Computed values

Compound & Symmetry & Case & Functional & Remark & Result \\
\hline
trigonal ordered Hg0.5Zn0.5Se0.5Te0.5 & P3m1 & -1.5% equibiaxial strain in (11-20) & rev-vdW-DF2 & - & V/N 29.6 Å3/atom \\
tetragonal Cr2MoO9 & P4/mmm & pressurized to 2.5 GPa & AM05 & doubtful & density of states within about 0.4 eV of the Fermi energy 0.459 states/eV per atom \\
trigonal YAl5N6 & P3m1 & +4.5% biaxial strain parallel to (11-20), zero out-of-plane strain & PBE & - & hole conductivity effective mass (directional harmonic mean) 1.091 m_0; strain energy 55.25 meV per atom; half-trace of the in-plane stress tensor (compression negative) 15.43 GPa \\
L12 YIn3 & - & - & LDA & - & compression modulus 69 GPa \\
hexagonal VMoS2Se2 & P-6m2 & pressurized to 4.5 GPa & PBE+D3(BJ) & - & cell parameter a 3.161 angstrom; lattice parameter c 11.74 angstrom; mass per unit volume 6.029 g/cm³; ⟨d_NN⟩ 2.417 angstrom; minimum first-shell distance around Se 2.438 angstrom; distance from Se to its farthest first-shell neighbor 2.438 angstrom \\
monoclinic Cd2ZnTe3 & Cm & [001] axis strained uniaxially by +0.5% & BLYP+D3 & - & V/N 33.8 Å3/atom \\
Cu3PS4 & Pm & +0.8% biaxial strain in the (001) plane & LDA & - & density of states within about 0.2 eV of the Fermi energy 0.367 states/eV per atom; strain energy 1.241 meV per atom; half-trace of the in-plane stress tensor (compression negative) 1.471 GPa \\
trigonal YGaN2 & P3m1 & +1.2% equibiaxial strain in (0001) & PBEsol & - & strain energy 1.900 meV per atom; half-trace of the in-plane stress tensor (compression negative) 1.729 GPa \\